Within RPBE//rev-vdW-DF2, the reaction Ti(N(CH3)2)2(C2H4)Cl* → Ti(N(CH3)2)2Cl* + C2H4* on Al-terminated Al3Ti(110) (remark: DFT didn't follow the whole path) is found to have an activation energy from the adsorbed reactant of 0.55 eV.
Within optB88-vdW//rev-vdW-DF2, the PF(a) → F(a) + P(a) dissociation step on the Ni/Si-terminated NiSi(111) facet (remark: the same calculation in rev-vdW-DF2 missed its lab check) is found to have an activation energy from the adsorbed reactant of 0.35 eV.